## BaMgLaBiO5 (space group Imm2)
PBEsol results
computed band-gap energy: 2.44 eV

## Y8Ti, (100) film, about 10 Å thick ({110} on the underlying cubic axes), with Sc for the outermost Y
PBEsol results
computed band-gap energy: 0.00 eV

## AlSCl (space group P3m1, No. 156)
vdW-DF-C09 results
computed band-gap energy: 3.53 eV

## Sr4Cu2Al3 (space group C2/m), (010) surface, 6.0 Å film
HSE06 results
computed band-gap energy: 0.00 eV

## RhAg8 (space group I4/mmm, No. 139)
r2SCAN results
computed band-gap energy: 0.00 eV

## KCdFBrCl (space group Pm, No. 6)
r2SCAN results
computed band-gap energy: 4.00 eV

## Mg2CdS2Se (space group Cmc21), (100) surface, 18.5 Å film
HISS results
computed band-gap energy: 3.96 eV

## VPd (space group Pnma, No. 62), (100) surface, 9.2-Å-thick slab
PBEsol+DMFT results
computed band-gap energy: 0.00 eV

## Ge2STe (space group Pmc21), sheet, 2 layers
LDA results
computed band-gap energy: 0.83 eV

## MgRh2Al (space group P4/mmm), (110) surface, 10.6 Å film
HSE06 results
computed band-gap energy: 0.00 eV

## AgCdInSe3 (space group Cm, No. 8), (010) surface, 6.4-Å-thick slab
HSE12s results
computed band-gap energy: 2.04 eV

## Y3CuGa2Al3 (space group P-62m, No. 189), (10-10) surface, 6.0-Å-thick slab
HSEsol results
computed band-gap energy: 0.00 eV

## PtAu3 (space group R-3m, No. 166), (11-20) surface, 5.7-Å-thick slab
HSE06 results
computed band-gap energy: 0.00 eV

## AgCd2GaO4 (space group I-42m, No. 121), (100) surface, 5.1-Å-thick slab
HSE06 results
computed band-gap energy: 2.11 eV

## MgSc3In2, (10-10) slab, approx. thickness: 9 Å, orientation: {211} (parent cubic basis), substitution: Ga for outermost In
LDA results
computed band-gap energy: 0.00 eV

## Zr2Nb2C3 (space group R-3m, No. 166), (11-20) surface, 4.8-Å-thick slab
PBEsol results
computed band-gap energy: 0.00 eV

## Hf2NiSi2 (space group C2/m, No. 12), (010) surface, 5.8-Å-thick slab
HSE06 results
computed band-gap energy: 0.00 eV

## CaAlGeO4F (space group C2/c, No. 15)
mBJ results
computed band-gap energy: 6.67 eV

## Mo2SSe2Te (space group Cm), sheet, 1 layer
HISS results
computed band-gap energy: 1.95 eV

## WRu2Zn (space group Fm-3m, No. 225)
HSE06 results
computed band-gap energy: 0.00 eV

## B4CO4 (space group I-4, No. 82), (110) surface, 16.1-Å-thick slab
HSE06 results
computed band-gap energy: 5.72 eV

## AuCuSeS3 (space group P21/m), (001) surface, 15.3 Å film
HSE03+SOC results
computed band-gap energy: 1.14 eV

## LaPtAuAl2 (space group P4/nmm), (100) surface, 6.6 Å film
r2SCAN+SOC results
computed band-gap energy: 0.00 eV

## La3GaO (space group P4/mmm, No. 123), (110) surface, 5.3-Å-thick slab
rMS-RPBEl results
computed band-gap energy: 0.00 eV